Calculated properties

The (110) surface plane of MnPt4Ni5 [P4/m] (8.4-Å-thick slab) was studied in DFT (r2SCAN), where its γ_surf equals 2.46 J/m^2.
Within hybrid DFT (HSE06), Ba2CuSi3 [Fmmm] is found to have a ΔEf of -0.46 eV/atom.